Calculated properties

Compound	Space group	Case	Method	Result	experimental value
trigonal VFeC	P3m1	under 2 GPa	GGA-PBEsol	electronic DOS in a window of about ±0.2 eV centered on the Fermi energy 1.029 states/eV per atom; avg. Fermi velocity v$_{F}$ 2.232 10⁵ m/s; spin polarization near the Fermi level -0.06 %; maximum local spin moment 0.714 Bohr magnetons	-
In6WO12	R-3	+2% uniaxial strain along [11-20], other dimensions held	HSE06@PBE	calculated direct gap E$_{g}$,dir 3.539 eV	-
rock-salt BaS	Fm-3m	-	PBE0@PBE	calculated direct gap E$_{g}$,dir 3.974 eV	smallest direct gap 3.94 eV (NaCl structure, 2 K, at X)
trigonal Pd$_{4}$Au$_{3}$Ag$_{2}$In$_{3}$	P$\bar{3}$m1	under 12 GPa	r2SCAN meta-GGA	cell length a 4.491 Å; c 11.05 Å; ρ$_{calc}$ 13.57 g cm⁻³; average nearest-neighbor distance ⟨d$_{NN}$⟩ 2.717 Å; minimum distance from Au to its nearest neighbors 2.719 Å; longest Au bond length in the first coordination shell 3.188 Å	-